Computed values

Na5TaO5 (C2/c); r2SCAN meta-GGA; mean Bader charge (Na) 0.86 e; mean Bader charge (Ta) 2.84 e; mean Bader charge (O) -1.43 e
Zr3PdPt2Zn2In (Amm2); r2SCAN meta-GGA; elastic constant (C11) 169 GPa; elastic constant (C12) 128 GPa; elastic constant (C13) 126 GPa; elastic constant (C22) 230 GPa; elastic constant (C23) 109 GPa; elastic constant (C33) 226 GPa